| crystal | space group | functional | free-carrier plasma frequency [eV] | Fermi velocity vF (rms) [×10⁵ m/s] | resistivity–mean free path product (ρλ) [×10⁻¹⁶ Ω m²] | lowest free-carrier plasma energy [eV] | largest principal value of ωp [eV] | product of bulk resistivity and mean free path (ρ0λ) along the optimal axis [×10⁻¹⁶ Ω m²] |
|---|---|---|---|---|---|---|---|---|
| La₄Co₂In₅ | P2/m | DFT (r2SCAN) | 2.91 | 3.67 | 23.8 | 2.43 | 3.61 | 17.2 |
| YbAu₃ | Pmmn | DFT (r2SCAN) | 3.25 | 2.26 | 15.6 | 3.21 | 3.28 | 15.4 |
| La₃ThPa₂N₆ | C2/m | DFT (r2SCAN) | 3.00 | 4.03 | 23.1 | 2.74 | 3.29 | 19.9 |
| NiIrCuGa | Pmmm | DFT (r2SCAN) | 5.29 | 4.45 | 8.87 | 5.09 | 5.59 | 8.05 |
| La₈Ru₂Zn | C2/m | DFT (r2SCAN) | 1.90 | 2.18 | 32.9 | 1.74 | 2.09 | 28.5 |
| HfNbN | P3m1 | DFT (r2SCAN) | 2.77 | 4.41 | 30.2 | 2.56 | 3.15 | 25.6 |
| VCr₂Pd₉ | P4/mmm | DFT (r2SCAN) | 3.10 | 2.31 | 13.3 | 2.06 | 3.51 | 10.8 |
| LaAl₂Ge₂ | I4/mmm | DFT (r2SCAN) | 4.89 | 7.07 | 15.2 | 4.08 | 6.20 | 9.90 |
| MnFeOTe | P2₁/m | DFT (r2SCAN) | 1.61 | 2.62 | 67.6 | 0.49 | 2.56 | 32.7 |
| La₂PtSn₄ | Amm2 | DFT (r2SCAN) | 3.61 | 5.95 | 23.7 | 2.72 | 4.01 | 19.1 |
| Pt2Ag2B | P4/mbm | DFT (r2SCAN) | 4.49 | 9.46 | 23.9 | 3.68 | 5.77 | 14.8 |
| MgWB₄ | P6/mmm | DFT (r2SCAN) | 5.20 | 8.42 | 15.6 | 3.26 | 5.94 | 12.1 |